First-principles data

RPBE//r²SCAN+rVV10 gives the etch step (*Si)2(*SiH)SiH + HCl(g) → (*Si)2SiHCl + *SiH2 (HCl breaking the Si-Si dimer bond) on Si(100)-(2×1) surface with every surface dimer terminated by one H per atom (in-plane supercell area: 1.18 nm2) (remark: not checked against measurements) an adsorption energy before reaction (negative if bound) of 0.08 eV and a reaction energy (from the separated reactants to the product) of -0.43 eV. r²SCAN+rVV10 gives the reaction MeOH → OMe* + H* (dissociative adsorption) on bare α-quartz SiO2(0001), closed by siloxane bridges (1.44 nm² cell) (remark: not checked against measurements) an adsorption energy before reaction (negative if bound) of -0.26 eV and a reaction energy (from the separated reactants to the product, at the best site found) of 1.77 eV. rev-vdW-DF2//r²SCAN+rVV10 gives the reaction Si-H* + ZnEt2 → Si-ZnEt* + C2H6 (ligand exchange on a hydrogen-ended surface) on Si$_{0.5}$Ge$_{0.5}$(100)(2×1)-H with all dimer atoms singly H-terminated (1.22 nm² simulation cell) (remark: not checked against measurements; one random arrangement of the alloy) an adsorption energy before reaction (negative if bound) of -0.46 eV, a reaction energy (from the separated reactants to the separated products) of -1.08 eV, a reaction energy (from the separated reactants to the adsorbed products, before desorption) of -1.28 eV and a desorption energy of the gaseous product of 0.20 eV.